[r2SCAN on r2SCAN+rVV10 geometries] bare anatase TiO2(101), surface O atom (bonded to 3 Ti; 0.6 Å below the surface's top heavy atom; one of 6 alike): Bader charge of O (ground state) = -1.21 e, Bader charge of O (with the core hole, counting its charge) = -0.77 e
[DFT-r2SCAN] α-quartz SiO₂ (P3₂21, trigonal), sulfur–sulfur complex (S_{O}–S_{O}), charge +2, atom: O with 2 Si at 1.58 to 1.64 Å, 3.1 Å from the defect: Bader charge of O (ground state) = -1.60 e, change in the Bader charge of O (from the perfect crystal) = 0.02 e